Calculated properties

## Rb2Mg8YLuSb8 [C2/m, No. 12], (001) biaxial strain, ε = +2%
PET-OMAD-S (machine-learned potential) results
energy relative to the unstrained cell: 5.128 meV/atom
mean in-plane stress, positive in tension: 1.376 GPa

## Ag2CuSn [P21/m], +4.5% biaxial strain in the (100) plane, other dimensions held
PET-OMAD-S (machine-learned potential) results
energy relative to the unstrained cell: 38.94 meV/atom
mean in-plane stress, positive in tension: 7.283 GPa

## C15 LaNi2 [Fd-3m], -0.5% biaxial strain in the (110) plane
PET-OMat-S (machine-learned potential) results
energy relative to the unstrained cell: 0.302 meV/atom
mean in-plane stress, positive in tension: -0.595 GPa

## Zn4AlVO8 [P2/m], +2.4% uniaxial strain along [001], other dimensions held
MACE-MPA-0 (machine-learned potential) results
energy relative to the unstrained cell: 4.167 meV/atom
uniaxial stress, positive in tension: 5.204 GPa

## TiSiO4 (titanium orthosilicate) [P-6m2, No. 187], uniaxially strained by +0.5% along [11-20]
rigid-ion Morse (force field) results
energy relative to the unstrained cell: 0.152 meV/atom
uniaxial stress, positive in tension: 0.491 GPa

## PbO (lead(II) oxide), sheet, -3% in-plane uniaxial strain perpendicular to the shortest lattice vector
GGA-PBEsol results
energy relative to the unstrained cell: -0.219 meV/atom
uniaxial stress, positive in tension: 0.033 N/m

## Li2CdSnS4 [Pmn21], +3% biaxial strain in the (010) plane, other dimensions held
SevenNet-0 (machine-learned potential) results
energy relative to the unstrained cell: 10.29 meV/atom
mean in-plane stress, positive in tension: 2.229 GPa

## In2BAs3 [P3m1, No. 156], uniaxially strained by +0.5% along [0001]
MACE-MPA-0 (machine-learned potential) results
energy relative to the unstrained cell: 0.187 meV/atom
uniaxial stress, positive in tension: 0.478 GPa

## TaCo2 [Fd-3m], -1% biaxial strain in the (111) plane
PET-OMat-S (machine-learned potential) results
energy relative to the unstrained cell: 3.448 meV/atom
mean in-plane stress, positive in tension: -4.481 GPa

## Pb2TiHfO6 (lead titanium hafnium oxide) [Pmm2, No. 25], (001) biaxial strain, ε = -2%
PET-OMat-S (machine-learned potential) results
energy relative to the unstrained cell: 4.768 meV/atom
mean in-plane stress, positive in tension: -2.214 GPa

## Fe2CoPdNi4 intermetallic [C2/m, No. 12], +1.5% uniaxial deformation along [010], cell otherwise fixed
MACE-MPA-0 (machine-learned potential) results
energy relative to the unstrained cell: 2.166 meV/atom
uniaxial stress, positive in tension: 3.813 GPa

## Hf2ZrCN2 [I4/mmm, No. 139], (001) biaxial strain, ε = -1.6%
PET-MAD-S 1.6 (machine-learned potential) results
energy relative to the unstrained cell: 11.24 meV/atom
mean in-plane stress, positive in tension: -9.774 GPa

## Sr2RuSnO6 (strontium ruthenium tin oxide) [I4/m, No. 87], +1.5% uniaxial deformation along [110], cell otherwise fixed
MACE-MPA-0 (machine-learned potential) results
remark: not the ground state
energy relative to the unstrained cell: 1.983 meV/atom
uniaxial stress, positive in tension: 3.129 GPa

## monoclinic cobalt diantimonide [P21/c, No. 14], uniaxially strained by +2.4% along [100]
SevenNet-0 (machine-learned potential) results
energy relative to the unstrained cell: 2.678 meV/atom
uniaxial stress, positive in tension: 1.717 GPa

## ZnSe (zinc selenide), (001) biaxial strain, ε = -4.5%
Stillinger-Weber (force field) results
energy relative to the unstrained cell: 30.25 meV/atom
mean in-plane stress, positive in tension: -5.471 GPa

## WC-type niobium nitride, (11-20) biaxial strain, ε = +0.75%
SevenNet-l3i5 (machine-learned potential) results
energy relative to the unstrained cell: 2.718 meV/atom
mean in-plane stress, positive in tension: 5.188 GPa

## W4S7Te [Cm, No. 8], uniaxially strained by -0.8% along [100]
PET-MAD-S 1.6+D3(BJ) (machine-learned potential) results
energy relative to the unstrained cell: 0.822 meV/atom
uniaxial stress, positive in tension: -1.734 GPa

## Fe4Co3Ni intermetallic [P4/mmm, No. 123], +1.5% uniaxial deformation along [110], cell otherwise fixed
EAM (force field) results
energy relative to the unstrained cell: 1.585 meV/atom
uniaxial stress, positive in tension: 2.949 GPa

## In3GaN3As [P3m1, No. 156], (11-20) biaxial strain, ε = +2%
SevenNet-0 (machine-learned potential) results
remark: doubtful: it relaxed to a cell whose proportions differ from the given one's by over 8%
energy relative to the unstrained cell: 3.911 meV/atom
mean in-plane stress, positive in tension: 1.848 GPa

## Ba2AlTaO6 (barium aluminum tantalate) [P4/mmm, No. 123], +1.8% [100]/[001] shear strain
GGA-PBEsol results
energy relative to the unstrained cell: 1.673 meV/atom
shear stress: 2.320 GPa

## Hf4ZrC4O [R3m, No. 160], uniaxially strained by +0.8% along [1-100]
MACE-MPA-0 (machine-learned potential) results
energy relative to the unstrained cell: 1.045 meV/atom
uniaxial stress, positive in tension: 3.322 GPa

## CdNi2Br6 (cadmium nickel bromide), sheet, +2% in-plane uniaxial strain perpendicular to the shortest lattice vector
MACE-MPA-0 (machine-learned potential) results
energy relative to the unstrained cell: 1.672 meV/atom
uniaxial stress, positive in tension: 0.624 N/m

## InGa3N4 (indium gallium nitride) [Cm, No. 8], (100) biaxial strain, ε = -3%
GFN1-xTB (tight binding) results
energy relative to the unstrained cell: 15.24 meV/atom
mean in-plane stress, positive in tension: -6.088 GPa

## tetragonal lithium indium oxide, (001) biaxial strain, ε = +1.2%
AM05 results
energy relative to the unstrained cell: 2.151 meV/atom
mean in-plane stress, positive in tension: 2.479 GPa

## Pb2MoWO8 (lead molybdenum tungsten oxide) [I-4, No. 82], uniaxially strained by -3% along [110]
GGA-PBEsol results
energy relative to the unstrained cell: 4.126 meV/atom
uniaxial stress, positive in tension: -2.904 GPa

## MgCdF4 (magnesium cadmium fluoride) [Cmmm, No. 65], (001) biaxial strain, ε = -0.5%
GGA-PBE results
energy relative to the unstrained cell: 0.281 meV/atom
mean in-plane stress, positive in tension: -0.645 GPa

## BaSrZr2O6 (barium strontium zirconium oxide) [Amm2, No. 38], (010) biaxial strain, ε = +3%
PET-OMat-S (machine-learned potential) results
energy relative to the unstrained cell: 21.16 meV/atom
mean in-plane stress, positive in tension: 7.074 GPa

## Sn4S3Se5 [Cm, No. 8], (100) biaxial strain, ε = +1%
DFT-LDA results
energy relative to the unstrained cell: 1.787 meV/atom
mean in-plane stress, positive in tension: 1.200 GPa

## K2BiSbF12 [Cmmm, No. 65], uniaxially strained by +3% along [100]
PBE+D3(BJ) results
energy relative to the unstrained cell: 1.169 meV/atom
uniaxial stress, positive in tension: 0.741 GPa

## NiAl2 intermetallic [Immm, No. 71], +3.6% [010]/[001] shear strain
PET-MAD-S 1.6 (machine-learned potential) results
remark: doubtful: it relaxed to a cell whose proportions differ from the given one's by over 8%
energy relative to the unstrained cell: 4.509 meV/atom
shear stress: 3.056 GPa

## C15 TiCo2 [Fd-3m, No. 227], uniaxially strained by -3% along [001]
SevenNet-0 (machine-learned potential) results
energy relative to the unstrained cell: 4.045 meV/atom
uniaxial stress, positive in tension: -3.555 GPa

## marcasite-type ruthenium diarsenide [Pnnm, No. 58], uniaxially strained by +1.5% along [010]
r2SCAN meta-GGA results
energy relative to the unstrained cell: 4.035 meV/atom
uniaxial stress, positive in tension: 5.204 GPa